Computed values

1. WMo2(0 1 0) surface [Fmmm], 11.2-Å-thick slab: GGA-PBE mean distance to the nearest neighbour 2.681 Å, distance between the film's outermost nuclei 8.806 Å, shortest distance between two atoms 2.662 Å
2. HgLi3 [Fm-3m], (110) surface, 9.2 Å film: GGA-PBE mean distance to the nearest neighbour 2.808 Å, distance between the film's outermost nuclei 7.481 Å, shortest distance between two atoms 2.780 Å
3. Ga2PSb, (11-20) film, about 8 Å thick, with As for the outermost Sb: GGA-PBE mean distance to the nearest neighbour 2.416 Å, height between the outermost atoms 6.705 Å, distance from a replaced site to the nearest atom of the rest of the film 2.429 Å
4. Sr2TiSnO6(1 0 0) surface [I4/m], 8.4-Å-thick slab: r²SCAN mean distance to the nearest neighbour 2.043 Å, distance between the film's outermost nuclei 7.834 Å, shortest distance between two atoms 1.759 Å
5. CsCl-type MgRh(1 1 0) surface, 8.8-Å-thick slab: GGA-PBE mean distance to the nearest neighbour 2.672 Å, distance between the film's outermost nuclei 6.790 Å, shortest distance between two atoms 2.641 Å
6. FeOCl-type zirconium nitride bromide, nanosheet, thickness 1 layer: PBE+D3(BJ) mean distance to the nearest neighbour 2.347 Å, height between the outermost atoms 5.964 Å, lattice constant a 3.603 Å, lattice constant b 4.104 Å
7. α-Zr [P63/mmc], (10-10) surface, 11.0 Å film: GGA-PBEsol mean distance to the nearest neighbour 3.102 Å, distance between the film's outermost nuclei 8.948 Å, shortest distance between two atoms 3.075 Å
8. ordered InSe0.5S0.5 [P-3m1], nanosheet, 3L: PBE+D3(BJ) mean distance to the nearest neighbour 2.593 Å, height between the outermost atoms 21.72 Å, mean spacing of the layers 8.224 Å